Compound  Symmetry  Case  Theory  Remark  Result
hydroxylated m-ZrO₂(1̄11) at a bridging OH coverage of 4.5 nm⁻²  -  C atom (in C6H18N3Zr; bonded to 3 H and N; one of 6 alike) of the adsorbed product of the step O-H* + Zr(NMe2)4 → O-Zr(NMe2)3* + HNMe2, surface coverage 0.75 nm⁻²  r2SCAN ΔSCF on r2SCAN+rVV10 geometries  not checked against measurements; the product may have lower forms  core-level C 1s binding-energy shift (relative to C bonded to 3 H and N in gaseous Zr(NMe2)4, a mean over 8 such atoms) -0.79 eV; initial-state part of the C 1s shift (relative to C bonded to 3 H and N in gaseous Zr(NMe2)4, a mean over 8 such atoms) 0.36 eV; final-state (screening) part of the C 1s shift (relative to C bonded to 3 H and N in gaseous Zr(NMe2)4, a mean over 8 such atoms) -1.15 eV
5-atom Zn cluster on the Rh(111) surface  -  energetically preferred 3D or upright adsorption geometry  DFT-PBEsol  -  shortest Zn-Zn distance within the cluster 2.48 Å; shortest distance to a surface Rh atom 2.50 Å; net Bader charge on the cluster 1.03 e; net Hirshfeld spin moment on the cluster 0.0 μB; adhesion energy against the free cluster frozen in this shape (positive if bound) 8.82 eV
A-La₂O₃  -  La-site Zr next to La-site Al, charge 0, spin 1/2, about Cs symmetry, nucleus: Zr with 5 O at 2.05 to 2.34 Å and 1 Al at 3.12 Å, part of the defect and with the most spin  hybrid DFT (HSE06)  hardly checked against measurements for such a metal; this charge is never the stable one; much of the isotropic part may be the PAW potential's error; the isotropic part is numerically unsure by about 3 MHz; the orbital term is left out, and may be large; the isotropic part lacks core polarization  isotropic ⁹¹Zr hyperfine coupling a -151 MHz
indium zinc oxide (amorphous, 1 In per 3 Zn)  -  H atom (of a hydroxyl; nearest O at 1.017 and 3.07 Å; its O has Zn at 1.97 Å (which has 4 O), Zn at 2.00 Å (4 O), Zn at 2.05 Å (4 O); H at 1.30 Å) at two interstitial H from a split H2 (charge 0; as one H on metal and a hydroxyl; the metals nearest to either H are Zn at 1.6 Å, Zn at 2.3 Å, Zn at 2.4 Å, Zn at 2.4 Å and Zn at 2.6 Å)  LAK on r2SCAN geometries  such values missed their lab check, which had only other elements; a learned potential made the glass  quadrupole coupling C_Q of ²H 0.168 MHz; field-gradient asymmetry η 0.01
an O vacancy holding one H in amorphous In2O3 (in cells of 150 atoms)  -  Fermi level at the conduction band minimum, against ½O2 and ½H2  DFT (r2SCAN)  a learned potential made the glass; not checked against measurements  standard deviation over sites of the formation energy (charge +1) 0.29 eV
F⁻-induced cleavage of the Si-C bond of SiF₃-CF₃ in water (cluster model of an as-deposited or plasma-treated low-k film)  -  associative pathway, 3 additional explicit waters, etchant concentration 1 mol/L  LC-ωPBE-D3(BJ)/SMD//B3LYP-D4  this method missed its lab check  Gibbs energy barrier at 25 °C (largest rise from the reactants or any minimum reached first) 123.3 kJ/mol; log10 of the Eyring rate per bond in s⁻¹ (25 °C, 1 mol/L of etchant) -8.8
hydroxylated anatase TiO2(001), with 4.7 terminal OH per nm²  -  Ti atom (in C11H19O2Ti; bonded to 2 O and 5 C, and to O of the surface) of the adsorbed product of the step O-Ti(C5Me5)(OMe)2* + H2O → O-Ti(C5Me5)(OH)(OMe)* + MeOH (earlier: Ti(C5Me5)(OMe)3 binds at O-H and loses OMe as MeOH), coverage 0.78 per nm²  r2SCAN ΔSCF on r2SCAN+rVV10 geometries  its lab check passed, but had no case like this; the real surface's full reconstruction is left out; the product may have lower forms; less sure for a transition metal in a compound  core-level Ti 2p3/2 binding-energy shift (relative to the substrate's own line) -1.06 eV; initial-state part of the Ti 2p3/2 shift (relative to the substrate's own line) -1.06 eV; final-state (screening) part of the Ti 2p3/2 shift (relative to the substrate's own line) 0.00 eV
indium zinc oxide (amorphous, 5 In per 1 Zn)  -  O atom (bonded to 3 In and 1 Zn; 2.85 Å from the defect) at an O vacancy holding one H (charge -1; as H on metal; the missing O was bonded to 4 In; nearest metals In at 1.9 Å, In at 2.0 Å, In at 2.3 Å, In at 2.9 Å and Zn at 3.7 Å)  DFT (r2SCAN)  not checked against measurements; a learned potential made the glass; it may ionize in a larger cell; metals trap two of the electrons, and in HSE06 such forms are almost never as stable as charge +1; without the cell's charged background, about 0.2 eV higher per unit of positive charge; with the core hole its sign may differ  initial-state O 1s binding-energy shift (relative to its element's mean in the defect-free film) 0.04 eV; initial-state O 1s binding-energy shift (relative to the same atom without the defect) 0.17 eV
indium zinc oxide (amorphous, 1 In per 5 Zn)  -  O atom (bonded to 2 In and 2 Zn; 2.79 Å from the defect) at an O vacancy holding two H (charge +2; as one H on metal and a hydroxyl; the missing O was bonded to 2 In and 2 Zn; nearest metals Zn at 1.8 Å, In at 2.4 Å, In at 2.4 Å, Zn at 2.8 Å and Zn at 3.6 Å)  HSE06 on r2SCAN geometries  such values missed their lab check; a learned potential made the glass  quadrupole coupling C_Q of ¹⁷O -3.45 MHz
PdSi  Pnma  interstitial O  r2SCAN + defect scattering theory  not checked against measurements; another form may be the real one  residual resistivity in the dilute limit (along b) 27.1 μΩ cm per at.%
adsorbed CH₃NC(CH₂)NCH₂ on the Al/Cu-terminated (001) facet of the η2 phase of CuAl (lattice parameters a > c > b)  -  -  RPBE//rev-vdW-DF2  the same calculation in rev-vdW-DF2 missed its lab check  formation energy (against CH4(g), NH3(g) and H2(g)) 5.55 eV
GaAs (space group F-43m) doped with 3.4×10²⁰ cm⁻³ P occupying 1.56% of the As sublattice  -  periodic dopants in charge state q = 0, undoped lattice parameters from r2SCAN, w/o SOC  TASK on r2SCAN geometries  the same calculation in HSE06 missed its lab check  calculated change in the band gap on doping (between the host-like band edges) 0.007 eV
SiO₂(101) (α-cristobalite, 4.9 single silanols/nm²)  -  band of the Si-O stretch of OH bonded to Si (the lower in wavenumber of 2 such; one mode per cell) at the reacting site before the step O-Mo(NMe2)3* → O-MoH(NMe2)2* + MeN=CH2 (earlier: Mo(NMe2)4 binds at O-H and loses NMe2 as HNMe2), in-plane cell area of 1.6 nm²  rev-vdW-DF2  such values missed their lab check in r2SCAN+rVV10  harmonic wavenumber 878 cm-1
LiF(100) surface  -  ligand transfer F* + CF3COOH → CF3COO* + HF, which hands CF3COO to a top Li atom (originally bonded to 5 F), surface area of 1.18 nm² per cell  ωB97M-V//r2SCAN+rVV10  not checked against measurements; the ligand ends on another atom  reaction energy (from the separated reactants to the separated products) 0.26 eV
bond scission in Ir(CH₂CHCH₂)₃* to give Ir(CH₂CHCH₂)₂* and CH₂CHCH₂* on Ir(211) with a pre-existing CO adlayer of density 7.7 nm⁻²  -  in-plane cell area 1.82 nm²  r2SCAN+rVV10//rev-vdW-DF2  the same calculation in rev-vdW-DF2 missed its lab check on clean surfaces' barriers; any barrier to entering the layer is left out  energy of the transition state relative to the gas-phase reactant -2.80 eV
Al₇BN₈  Cm  Al-site K, ordered-alloy cell, site 4b, N coordination number 4, mean interatomic distance to these N atoms 1.90 Å  DD-RSH-CAM  -  distance from the K atom to its nearest neighbour, N (charge -2) 2.34 Å; displacement of the K atom from the lattice site (charge -2) 0.30 Å
wurtzite AlN  P63mc  Hf on Al's site next to a vacancy of N, charge -1, spin 1/2, about C1 symmetry, nucleus: Al with 4 N at 1.87 to 1.90 Å, 3.32 Å from the atom with the most spin  DD-PBE0 on HSE06 geometries  -  quadrupole coupling eQVzz/h of ²⁷Al 1.85 MHz; net spin on the atom (in its Voronoi cell) 0.002 electrons
amorphous Ga₂O₃  -  O atom (neighbours Ga at 1.85 Å (which has 5 O), Ga at 1.92 Å (4 O), Ga at 1.96 Å (4 O); 2.35 Å from the defect) at an O vacancy holding one H (charge -1; as H on metal; the missing O was bonded to 3 Ga; nearest metals Ga at 1.5 Å, Ga at 1.7 Å, Ga at 2.0 Å, Ga at 3.1 Å and Ga at 3.3 Å)  HSE06 ΔSCF on r2SCAN geometries  not checked against measurements; a learned potential made the glass; metals trap two of the electrons; without the cell's charged background, about 0.2 eV higher per unit of positive charge  core-level O 1s binding-energy shift (relative to its element's mean in the defect-free film) -0.52 eV
HfN  Fm-3m  C trapped at a vacancy of Hf, C next to 1 N, host N displaced off the lattice sites, including the vacancy's formation, C taken from CH4 with release of H2, removed Hf referred to the pure element  DFT (r2SCAN)  not checked against measurements  solution energy (without zero-point energy) 5.95 eV; solution energy (with zero-point energy) 5.44 eV
CH₃ on Br-precovered (7.3 nm⁻²) Al-terminated γ-TiAl(110)  -  in-plane cell area 1.37 nm²  r2SCAN+rVV10//rev-vdW-DF2  the same calculation in rev-vdW-DF2 missed its lab check on clean surfaces; the surface itself rearranges; an adsorbed state may be short-lived; the layer has a lower arrangement that the search missed; may include a further rebuilding of the surface; the slab's lower magnetic state isn't used  adsorption energy (negative if bound) -2.16 eV
reduced-density amorphous InGaZnO₄ (ρ = 4.75 g cm⁻³)  -  In atom (neighbours O at 2.10, 2.11 and 2.19 Å; nearest metal Ga at 3.35 Å; 2.1 Å from the defect) with the most spin in its sphere at an O vacancy holding one H (charge 0; as H on metal; the missing O was bonded to 2 In and 1 Zn; nearest metals In at 2.1 Å, Zn at 2.2 Å, In at 2.4 Å, Ga at 3.1 Å and Ga at 3.8 Å)  LAK on r2SCAN geometries  not checked against measurements; a learned potential made the glass; it may ionize in a larger cell; the isotropic part lacks core polarization; this form is never the stable one in HSE06  isotropic ¹¹⁵In hyperfine coupling 6931 MHz; principal ¹¹⁵In hyperfine value (smallest in size) 6849 MHz; principal ¹¹⁵In hyperfine value (middle in size) 6852 MHz; principal ¹¹⁵In hyperfine value (largest in size) 7092 MHz
GaAs  -  Ga-site Bi, charge 0, atom: As with 3 Ga at 2.42 to 2.43 Å and 1 Bi at 2.79 Å, 2.8 Å from the defect  PBEsol ΔSCF on r2SCAN geometries  such values missed their lab check; one k-point can split like atoms by about 0.3 eV  core-level As 3d binding-energy shift (relative to the perfect crystal) -0.32 eV
amorphous Ga-Zn oxide (Ga:Zn = 1:5)  -  Ga atom (bonded to 4 O; 2.88 Å from the defect) at an O vacancy holding two H (charge +2; as one H on metal and a hydroxyl; the missing O was bonded to 2 Ga and 1 Zn; nearest metals Ga at 1.7 Å, Zn at 2.0 Å, Ga at 2.9 Å, Zn at 3.0 Å and Ga at 3.3 Å)  HSE06 on r2SCAN geometries  such values missed their lab check; a learned potential made the glass  quadrupole coupling C_Q of ⁷¹Ga -16.9 MHz
a-Si₂N₂O with 1.7 NH₂/nm², 3.4 OH/nm² and 3.4 NH/nm²  -  surface Si atom (bonded to O and 3 N, and to O of the adsorbate; 2.0 Å below the adsorbate-free surface's top heavy atom) beside intact adsorbed butanal, surface coverage 0.85 nm⁻²  r2SCAN ΔSCF on r2SCAN+rVV10 geometries  its lab check passed, but had no case like this; one small patch, and a learned potential made the glass; the surface is metastable, as it has a lower form  core-level Si 2p3/2 binding energy (from the vacuum level of the adsorbate-free surface, calibrated to one measured line) 107.30 eV; core-level Si 2p3/2 binding-energy shift (relative to the substrate's own line) 0.64 eV; initial-state part of the Si 2p3/2 shift (relative to the substrate's own line) 0.72 eV; final-state (screening) part of the Si 2p3/2 shift (relative to the substrate's own line) -0.08 eV
adsorbate-free Mo(110)  -  band of the Mo-O stretch of O bonded to C and three Mo (the higher in wavenumber of 2 such; one mode per cell) at the reacting site before the step OMe* → O* + CH3* (earlier: OMe is adsorbed alone), in-plane cell area of 1.1 nm²  rev-vdW-DF2  such values missed their lab check in r2SCAN+rVV10  harmonic wavenumber 380 cm-1
zinc blende ZnS  F4̄3m  H interstitial next to the H interstitial, Q = 0 e, point symmetry -42m (D_2d)  DFT (r2SCAN)  -  bond length H-H (at the defect, 64-site cell, one k-point) 0.742 Å; net spin moment 0 μB
Sn diffusion along the (10-11)[1-210] symmetric tilt grain boundary in hcp Ru  -  -  DFT-PBEsol  the same calculation in r2SCAN missed its lab check  migration barrier of the pair of substitutional Sn and a vacancy on Ru sites (along [1-210]) 2.29 eV; migration barrier of the pair of substitutional Sn and a vacancy on Ru sites (along [10-1-2]) 3.05 eV
TiSi₂  Cmcm  suspended (010)-oriented film, 4.96 nm in thickness,, 36 atomic layers, Si termination top and bottom, bulk-truncated d_12(Si–Ti) = 1.99 Å, 300 K, I ∥ [100], site-projected within atomic spheres  DFT (r2SCAN)  -  share of the ballistic conductance (layer 13 from the top, Si) 0.4 %; share of the ballistic conductance (layer 14 from the top, Si) 0.4 %; share of the ballistic conductance (layer 15 from the top, Ti) 4.9 %; share of the ballistic conductance (layer 16 from the top, Si) 1.1 %; share of the ballistic conductance (layer 17 from the top, Ti) 5.0 %; share of the ballistic conductance (layer 18 from the top, Si) 0.4 %
amorphous 5:1:6 indium-gallium-zinc oxide  -  O atom (bonded to 1 In, 1 Ga and 1 Zn; 2.97 Å from the defect) at an O vacancy with one H 2.1 Å away (charge -1; as H on metal; the missing O was bonded to 2 In and 2 Zn; the metals nearest to the vacant site are In at 1.4 Å, Zn at 2.2 Å, Zn at 2.6 Å, Zn at 2.7 Å and In at 2.7 Å)  DFT (r2SCAN)  such values missed their lab check; a learned potential made the glass; the structure isn't a minimum in HSE06; it may ionize in a larger cell; metals trap two of the electrons, and in HSE06 such forms are almost never as stable as charge +1  quadrupole coupling C_Q of ¹⁷O 3.77 MHz; field-gradient asymmetry η 0.77
interstitially incorporated K in amorphous Mo₂C  -  inserted into the largest voids, then relaxed, average over sites  PBEsol on r2SCAN geometries  the same calculation in r2SCAN missed its lab check; a learned potential made the glass; single hops understate the barrier to diffusion  barrier of the easiest single hop 4.08 eV; solution energy at the easiest hop's saddle (against bulk K) 8.40 eV
wurtzite GaN  P63mc  B on Ga's site next to Mn on Ga's site, charge +2, spin 1, about Cs symmetry, nucleus: Ga with 4 N at 1.93 to 2.03 Å, 3.19 Å from the atom with the most spin, mean of 2 alike  PBEsol on HSE06 geometries  the isotropic part lacks core polarization  isotropic ⁶⁹Ga hyperfine coupling a 30.8 MHz; axial ⁶⁹Ga hyperfine coupling b (A∥ = a + 2b) 2.62 MHz
monoclinic HfO2  P21/c  W on Hf's site next to interstitial O, charge +1, spin 1/2, about C1 symmetry, nucleus: O with 3 Hf at 2.03 to 2.17 Å, 2.58 Å from the atom with the most spin  PBEsol on HSE06 geometries  this charge is never the stable one; the sign means little, as η is near 1  quadrupole coupling eQVzz/h of ¹⁷O 0.55 MHz